{"formula": "TiC", "sg": "Fm-3m", "case": "O trapped at a vacancy of C, O next to 6 Ti", "xc": "PBEsol on rescaled r²SCAN geometries", "remark": "not checked against measurements", "Eb of interstitial O to the vacancy (no ZPE, Eb > 0 for attraction) [eV]": 3.77, "zero-point-corrected vacancy binding energy E_bind of interstitial O (ZPE from r2SCAN, positive when binding is favorable) [eV]": 3.78}
{"formula": "Ti3SiC2", "sg": "#194", "case": "O bound to the Si vacancy, O coordinated by 3 Ti", "xc": "r²SCAN", "remark": "not checked against measurements; the lowest interstitial has a host atom off its site, which may take a high barrier to reach", "Eb of interstitial O to the vacancy (no ZPE, Eb > 0 for attraction) [eV]": 1.30, "E_bind(O_i–vacancy) incl. ZPE (attraction positive) [eV]": 1.30}
{"formula": "W2C", "sg": "#162", "case": "O bound to the C vacancy, most favorable of the nonequivalent C sites, O surrounded by 4 W and 2 C atoms", "xc": "PBEsol on rescaled r²SCAN geometries", "remark": "not checked against measurements; includes the vacancy's move to another kind of site", "Eb of interstitial O to the vacancy (no ZPE, Eb > 0 for attraction) [eV]": 0.82, "zero-point-corrected vacancy binding energy E_bind of interstitial O (ZPE from r2SCAN, positive when binding is favorable) [eV]": 0.81}
{"formula": "VC", "sg": "#225", "case": "O bound to the V vacancy, O adjacent to 5 V, with C of the host shifted off the regular lattice sites", "xc": "r²SCAN+rVV10 on rescaled r²SCAN geometries", "remark": "not checked against measurements; run without spin, though r2SCAN would give the crystal moments; the lone vacancy reconstructs, with host C displaced off the lattice sites", "Eb of interstitial O to the vacancy (no ZPE, Eb > 0 for attraction) [eV]": 3.84, "zero-point-corrected vacancy binding energy E_bind of interstitial O (ZPE from r2SCAN, positive when binding is favorable) [eV]": 3.83}
{"formula": "NbN", "sg": "#187", "case": "O bound to the Nb vacancy, O with 2 Nb and 4 N neighbors", "xc": "RPBE on rescaled r²SCAN geometries", "remark": "not checked against measurements", "Eb of interstitial O to the vacancy (no ZPE, Eb > 0 for attraction) [eV]": 0.93, "zero-point-corrected vacancy binding energy E_bind of interstitial O (ZPE from r2SCAN, positive when binding is favorable) [eV]": 0.96}